DFT results

r2SCAN+rVV10 run on MgSbSe₂I (C2/m) finished: calculated band gap Eg = 1.52 eV